Computed values

RPBE run on MgNiIn4 in Cmcm, slab: large (remark: −0.25 eV on another face) finished: energy of hydrogen adsorption with the revised Perdew–Burke–Ernzerhof (RPBE) functional = -0.029 eV
RPBE run on Sc7Mg5 in Cm, (20-1) face finished: energy of hydrogen adsorption with the revised Perdew–Burke–Ernzerhof (RPBE) functional = -1.00 eV
RPBE run on Ga2Hf5N3 in R-3m, (0001) surface, slab: large finished: energy of hydrogen adsorption with the revised Perdew–Burke–Ernzerhof (RPBE) functional = -1.224 eV
RPBE run on Ag2Al13 in P-1, (-113) face finished: energy of hydrogen adsorption with the revised Perdew–Burke–Ernzerhof (RPBE) functional = 0.27 eV
RPBE run on ZrPd5Si in P4/mmm, (112) face finished: energy of hydrogen adsorption with the revised Perdew–Burke–Ernzerhof (RPBE) functional = -0.53 eV, adsorption energy of CO calculated with the RPBE functional = -1.08 eV, DFT-RPBE adsorption energy of atomic hydrogen minus that of CO = 0.55 eV
RPBE run on HfGe in Pnma, (001) face, slab: large finished: energy of hydrogen adsorption with the revised Perdew–Burke–Ernzerhof (RPBE) functional = 0.10 eV
RPBE run on Fe4Ni5Zn in Pmmm, (001) surface finished: energy of hydrogen adsorption with the revised Perdew–Burke–Ernzerhof (RPBE) functional = -0.33 eV
RPBE run on FeCoB in Fmmm, (131) face finished: energy of hydrogen adsorption with the revised Perdew–Burke–Ernzerhof (RPBE) functional = -0.50 eV, energy of nitrogen adsorption with the revised Perdew–Burke–Ernzerhof (RPBE) functional = -0.28 eV, ΔE_H* − ΔE_N* (RPBE) = -0.222 eV
RPBE run on LaNi2SbAs in P4/nmm, (112) face, slab: large finished: energy of hydrogen adsorption with the revised Perdew–Burke–Ernzerhof (RPBE) functional = -0.377 eV
RPBE run on Nb2C in P-3m1, (11-20) surface, slab: large finished: energy of hydrogen adsorption with the revised Perdew–Burke–Ernzerhof (RPBE) functional = -1.20 eV
RPBE run on LaPd2Ga in Pnma, (101) face finished: energy of hydrogen adsorption with the revised Perdew–Burke–Ernzerhof (RPBE) functional = -0.35 eV
RPBE run on Mn5Ga2Al in I4/mmm, (114) face finished: energy of hydrogen adsorption with the revised Perdew–Burke–Ernzerhof (RPBE) functional = -0.61 eV, energy of nitrogen adsorption with the revised Perdew–Burke–Ernzerhof (RPBE) functional = -0.89 eV, ΔE_H* − ΔE_N* (RPBE) = 0.28 eV
RPBE run on Mg2HfIn3 in Cmmm, (010) face finished: energy of hydrogen adsorption with the revised Perdew–Burke–Ernzerhof (RPBE) functional = 0.08 eV
RPBE run on Sc4Sb3Se in Cmmm (remark: +0.38 eV on another face) finished: energy of hydrogen adsorption with the revised Perdew–Burke–Ernzerhof (RPBE) functional = 0.62 eV
RPBE run on MnCoGa in I4mm, (110) surface finished: energy of hydrogen adsorption with the revised Perdew–Burke–Ernzerhof (RPBE) functional = -0.30 eV, energy of nitrogen adsorption with the revised Perdew–Burke–Ernzerhof (RPBE) functional = 0.30 eV, ΔE_H* − ΔE_N* (RPBE) = -0.604 eV
RPBE run on TiFeB3 in Cmcm, (010) face finished: energy of hydrogen adsorption with the revised Perdew–Burke–Ernzerhof (RPBE) functional = -0.21 eV, adsorption energy of OH calculated with the RPBE functional = 0.04 eV, DFT-RPBE adsorption energy of atomic hydrogen minus that of OH = -0.24 eV
RPBE run on monoclinic Cu2GeS3 in Cc, (010) surface finished: energy of hydrogen adsorption with the revised Perdew–Burke–Ernzerhof (RPBE) functional = -0.08 eV
RPBE run on TaRuB in Pmma, (311) face finished: energy of hydrogen adsorption with the revised Perdew–Burke–Ernzerhof (RPBE) functional = -0.81 eV, energy of nitrogen adsorption with the revised Perdew–Burke–Ernzerhof (RPBE) functional = -1.56 eV, ΔE_H* − ΔE_N* (RPBE) = 0.751 eV
RPBE run on antiperovskite Sr3SnO in Pm-3m, (100) face, slab: large finished: energy of hydrogen adsorption with the revised Perdew–Burke–Ernzerhof (RPBE) functional = -0.77 eV
RPBE run on L12 FePt3 in Pm-3m, (111) face finished: energy of hydrogen adsorption with the revised Perdew–Burke–Ernzerhof (RPBE) functional = -0.36 eV
RPBE run on CuNbTe2 in P21/m, (10-1) face finished: energy of hydrogen adsorption with the revised Perdew–Burke–Ernzerhof (RPBE) functional = 0.43 eV, adsorption energy of OH calculated with the RPBE functional = 0.11 eV, DFT-RPBE adsorption energy of atomic hydrogen minus that of OH = 0.31 eV
RPBE run on FeCo3 in Fm-3m, (110) face finished: energy of hydrogen adsorption with the revised Perdew–Burke–Ernzerhof (RPBE) functional = -0.37 eV, adsorption energy of CH3 calculated with the RPBE functional = 0.73 eV, DFT-RPBE adsorption energy of atomic hydrogen minus that of CH3 = -1.10 eV
RPBE run on Ca5Ru19P12 in P-62m, (10-10) surface finished: energy of hydrogen adsorption with the revised Perdew–Burke–Ernzerhof (RPBE) functional = -0.748 eV
RPBE run on hcp Gd in P63/mmc, (0001) face finished: energy of hydrogen adsorption with the revised Perdew–Burke–Ernzerhof (RPBE) functional = -0.82 eV, adsorption energy of OH calculated with the RPBE functional = -2.16 eV, DFT-RPBE adsorption energy of atomic hydrogen minus that of OH = 1.34 eV
RPBE run on LaNiGe2 in Cmcm, (131) face finished: energy of hydrogen adsorption with the revised Perdew–Burke–Ernzerhof (RPBE) functional = -0.04 eV, adsorption energy of CO calculated with the RPBE functional = -1.38 eV, DFT-RPBE adsorption energy of atomic hydrogen minus that of CO = 1.34 eV
RPBE run on Hf4NbN5 in P-6m2, (10-10) face, slab: large finished: energy of hydrogen adsorption with the revised Perdew–Burke–Ernzerhof (RPBE) functional = -0.95 eV, energy of sulfur adsorption with the revised Perdew–Burke–Ernzerhof (RPBE) functional = -2.87 eV, ΔE_H* − ΔE_S* (RPBE) = 1.92 eV
RPBE run on Mn5B6 in Cmmm, (010) face, slab: large finished: energy of hydrogen adsorption with the revised Perdew–Burke–Ernzerhof (RPBE) functional = -0.03 eV, energy of chlorine adsorption with the revised Perdew–Burke–Ernzerhof (RPBE) functional = -1.10 eV, ΔE_H* − ΔE_Cl* (RPBE) = 1.08 eV
RPBE run on Sc3TiN4 in R-3m, (01-18) surface, slab: large finished: energy of hydrogen adsorption with the revised Perdew–Burke–Ernzerhof (RPBE) functional = 0.21 eV, energy of nitrogen adsorption with the revised Perdew–Burke–Ernzerhof (RPBE) functional = 1.21 eV, ΔE_H* − ΔE_N* (RPBE) = -1.001 eV
RPBE run on Co13Ni2 in P-1, (001) face (remark: relaxed again to a b axis 9% longer than its try's) finished: energy of hydrogen adsorption with the revised Perdew–Burke–Ernzerhof (RPBE) functional = -0.38 eV, adsorption energy of OH calculated with the RPBE functional = -0.10 eV, DFT-RPBE adsorption energy of atomic hydrogen minus that of OH = -0.28 eV
RPBE run on Ni2TiSi in P63/mmc, (0001) face finished: energy of hydrogen adsorption with the revised Perdew–Burke–Ernzerhof (RPBE) functional = -0.72 eV
RPBE run on LiCuP in P4/nmm, (001) face finished: energy of hydrogen adsorption with the revised Perdew–Burke–Ernzerhof (RPBE) functional = -0.16 eV, energy of sulfur adsorption with the revised Perdew–Burke–Ernzerhof (RPBE) functional = -0.76 eV, ΔE_H* − ΔE_S* (RPBE) = 0.60 eV
RPBE run on TiCo2B4 in Immm, (112) surface finished: energy of hydrogen adsorption with the revised Perdew–Burke–Ernzerhof (RPBE) functional = -0.44 eV, adsorption energy of OH calculated with the RPBE functional = -0.74 eV, DFT-RPBE adsorption energy of atomic hydrogen minus that of OH = 0.30 eV